Simulation summary

* non-crystalline SiO2 with 4.1 surface OH groups per square nanometer, reaction O-H* + HfCp(NMe2)3 → O-Hf(C5H5)(NMe2)2* + HNMe2 (HfCp(NMe2)3 = (cyclopentadienyl)tris(dimethylamido)hafnium) at a full inhibitor layer of methanesulfonic acid (bound by MeSO3H + OH* → CH3SO3* + H2O; 3.4 per nm²), 1.45 nm² surface unit cell, gas-phase pressure of 10 Pa: transition-state theory on ωB97M-V//r²SCAN+rVV10 (remark: not checked against measurements; a spectator ligand has slipped on or left its metal; from a constrained structure, not a true saddle; one patch of a glass that a learned potential made; the slab has a lower form; with estimated vibrations) log10 of the net rate per site in s⁻¹, ignoring competing reactions (150 °C) -19.2, log10 of the net rate per site in s⁻¹, ignoring competing reactions (250 °C) -16.5, log10 of the net rate per site in s⁻¹, ignoring competing reactions (350 °C) -14.6
* bare Cu(111) slab, reaction HfCp(NMe2)3 → Hf(C5H5)(NMe2)2* + NMe2* (HfCp(NMe2)3 = (cyclopentadienyl)tris(dimethylamido)hafnium) at a full inhibitor layer of hexanethiol (bound by HexSH → C6H13S* + ½ H2; 6.1 per nm²), less one molecule per cell,, 1.48 nm² surface unit cell, gas-phase pressure of 10 Pa: transition-state theory on r²SCAN+rVV10 (remark: not checked against measurements; a lower path may exist; a surface atom is drawn up, over an unknown barrier; from a constrained structure, not a true saddle; the final products' energy is unknown; the inhibitors move aside, over an unknown barrier; with estimated vibrations) log10 of the net rate per site in s⁻¹, ignoring competing reactions (150 °C) -88.2, log10 of the net rate per site in s⁻¹, ignoring competing reactions (250 °C) -72.4, log10 of the net rate per site in s⁻¹, ignoring competing reactions (350 °C) -61.6